{"compound": "V_O–F complex near the Al2O3/GaN(0001) interface", "system": "2.7 Å into the amorphous Al2O3 from interface 1, the Ga face, (0001), of GaN against Al2O3", "method": "HISS", "remark": "one site in one model; the carrier is trapped on other atoms nearby; not checked against measurements", "binding energy of F relative to a free F atom (positive if bound), charge state +1 before and after binding [eV]": 6.77}
{"compound": "Al_In with added F near the a-HfO2/a-In2O3 interface", "system": "0.3 Å into the amorphous In2O3 from interface 1", "method": "HISS", "remark": "one site in one model; the passivant doesn't stay bonded at the defect; includes a wider rearrangement of the stack; its depth differs with its charge; not checked against measurements", "fluorine binding energy (positive when bound, relative to the free atom) for EF at the top of the valence band of amorphous In2O3 [eV]": 2.83}